Compound; System; Functional; Remark; Result
glassy InGaZnO4; "O atom (bonded to 1 In, 1 Ga and 1 Zn; 3.67 Å from the defect) at interstitial H (charge -1; as a hydroxyl; nearest metals Ga at 2.5 Å, Ga at 2.7 Å, In at 2.8 Å, Ga at 3.2 Å and Zn at 3.2 Å)"; r2SCAN; "such values missed their lab check; a learned potential made the glass; it may ionize in a larger cell; metals trap two of the electrons, and in HSE06 such forms are almost never as stable as charge +1; includes a lasting rearrangement of the glass"; "¹⁷O quadrupole coupling constant (C_Q) 5.45 MHz; ηQ 0.14"
Si(100)-(2×1) with H-Si-Si-H surface dimers (one H per dimer atom); reaction RuCpEt(CO)2 → Ru(C5H5)Et(CO)* + CO (RuCpEt(CO)2 = dicarbonyl(cyclopentadienyl)(ethyl)ruthenium), cell footprint 1.18 nm², gas pressure set to 10 Pa; transition-state theory on r²SCAN+rVV10; "this method missed its lab check on sticking probabilities; a lower path may exist; with estimated vibrations"; "log10(A / s⁻¹) for the reaction from the adsorbed state at 250 °C 13.3; log10 k_fwd (k_fwd in s⁻¹, adsorbed reactant) at 250 °C -8.9"
step HI* + Cl* → HCl* + I* on the (0001) facet of Co; -; rev-vdW-DF2; this method missed its lab check; activation energy relative to the separately adsorbed reactants 0.04 eV
amorphous multicomponent oxide with In, Ga and Zn cations in a mole ratio of 1:4:1; O atom (bonded to 2 Ga and 1 Zn at 1.81 to 1.88 Å), quenched, defect-free, sample ID 1; HSE06 on r²SCAN geometries; "such values missed their lab check; a learned potential made the glass"; ¹⁷O quadrupole coupling constant (C_Q) 5.05 MHz